PET-MAD, by classical dynamics at 300 K gives HfTaN (P4/nmm) (temperature: 1600) a linear thermal expansivity at 300 K by molecular dynamics using a universal machine-learned force field of 7.2 ×10⁻⁶ K⁻¹. GGA-PBEsol gives the (10-12) Cr1 Ge2 surface (P6222) (spin polarization neglected) (remark: may be polar) a surface formation energy of 1.50 J m⁻². r2SCAN+U predicts that the (11-20) Mn3 O6 W1 surface (R-3) (remark: may be polar) has a surface formation energy of 1.19 J m⁻². r2SCAN+U+rVV10 predicts that Ag1 I3 V1 (R-3) (remark: the magnetic order is undecided) has a largest site-resolved magnetic moment of 2.70 μ_B, a spontaneous magnetization of 0.22 T and an energy gain of the FM state over the most stable alternative spin configuration of 0.0 meV per magnetic atom. r²SCAN gives the (0001) Ca2 Ga2 Zn15 surface (R-3m) a surface formation energy of 1.05 J m⁻². r2SCAN+rVV10 predicts that Bi4 S1 Sb3 (Pm) has an average volume per atom of 31.4 Å³/atom. r²SCAN predicts that interstitial He in Hf3ZnN (Cmcm) has an Eb of one added He atom of -2.79 eV, an excess volume of the cell with one added He atom over the pristine cell of 4.5 Å^3 and a He-induced change in net cell magnetic moment (one atom added) of 0.00 μ_B. r²SCAN gives the (10-10) N1 Sn3 Zr5 surface (P63/mcm) a r2SCAN-calculated energy of nondissociative adsorption of H2 of -0.24 eV. r²SCAN predicts that As2 Cu1 Sm1 Zn1 (P3m1) (remark: 4f moments left out) has a net spin moment of 0.00 μB per atom. r2SCAN+U gives Br2 Ni5 O12 Se4 (P-1) a K0 of 58 GPa. r²SCAN predicts that Ge1 Ta1 (P213) has a G-modulus of 99 GPa and a Young's modulus (Y) of 253 GPa. r²SCAN predicts that the neutral oxygen vacancy in Cu1 Li3 O2 (Ibam) (oxygen-rich environment) has a formation enthalpy of 5.30 eV. r²SCAN predicts that Co3 In1 N1 (Pm-3m) has a largest site-resolved magnetic moment of 1.09 μ_B, a spontaneous magnetization of 0.69 T, a magnitude of the spin polarisation P at the Fermi energy of 51 % and an energy gain of the FM state over the most stable alternative spin configuration of 82 meV per magnetic atom. HSE06 gives C3S8 (P-1) a calculated minimum vertical gap between the valence and conduction bands of 2.52 eV. r²SCAN predicts that Al3 Sb3 Zr10 (Fmm2) has an E_f of -0.55 eV/atom. r²SCAN predicts that the (11-20) Ga1 Nb2 Ni3 surface (P63/mmc) (remark: on (11−20), S nearest to Nb and Ni, H to Nb) has a r2SCAN H2S* dissociation barrier of 0.06 eV and a TS energy for H2S bond scission calculated with the r2SCAN meta-GGA of -0.926 eV. HSE06 predicts that Cs2 O8 P2 Ti1 (Pnma) has a calculated VBM–CBM gap of 5.64 eV. r²SCAN predicts that Al5 Fe9 La6 (I4/mcm) has a G-modulus of 30 GPa and a Young's modulus (Y) of 76 GPa. HSE06 predicts that As7 Au8 O32 Ta1 (C2) has a calculated VBM–CBM gap of 3.64 eV. r²SCAN gives the (100) Cu4 Hf1 Mg1 surface (F-43m) a surface formation energy of 1.81 J m⁻². r2SCAN+rVV10 gives Be1 Cs2 Te2 (Ibam) a crystallographic density Dx of 4.50 g/cm3, a ΔE vs. competing phases of -37 meV atom⁻¹ and an energy of cohesion of 3.09 eV/atom. HSE06 gives Ge2 O7 Sn2 (C2) a minimum vertical separation between the two lowest conduction bands near the CBM (HSE06, up to 5 eV) of 2.08 eV. r²SCAN gives In1 Y4 Zn3 (R-3m) (face: (1 0 0)) a (100) surface energy (lowest-energy termination) of 1.22 J m⁻². r²SCAN gives W18Si36C (Pm) (no spin) an E_f of -0.22 eV/atom. r²SCAN predicts that Ag7 Al3 (Pmmn) has a net spin moment of 0.00 μB per atom. r2SCAN+rVV10 gives Al1 Co3 Sc2 (R-3m) a crystallographic density Dx of 5.60 g/cm3, a ΔE vs. competing phases of 13 meV atom⁻¹, an energy of cohesion of 4.89 eV/atom and a N(EF) of 0.59 per eV per atom. HSE06 predicts that As3 Ga4 Sb1 (P-43m) has a calculated VBM–CBM gap of 0.83 eV. Experimentally, GaAs0.75Sb0.25 (alloy, F-43m) has a band gap of 1.08 eV (film, 300 K, photoemission). r²SCAN predicts that the (10-14) B2 O6 Pb1 Ti1 surface (R-3) has a surface formation energy of 0.58 J m⁻². r²SCAN gives CoTi7(CO3)16 (P-1) (remark: the magnetic order is undecided) a largest site-resolved magnetic moment of 3.09 μ_B, a spontaneous magnetization of 0.07 T and an energy gain of the FM state over the most stable alternative spin configuration of 0.0 meV per magnetic atom. r²SCAN gives interstitial S in Co24Pt5 (I-43m) an Eb of one added S atom of -0.98 eV, an excess volume of the cell with one added S atom over the pristine cell of 14.6 Å^3 and a S-induced change in net cell magnetic moment (one atom added) of -0.53 μ_B. GGA-PBEsol predicts that the (104) Cu1 Mg3 Sc4 surface (P4/mmm) has a surface formation energy of 1.21 J m⁻². r²SCAN gives the (0001) Co9 Hf2 Tb1 surface (R-3m) a r2SCAN-calculated energy of nondissociative adsorption of N2 of -1.23 eV.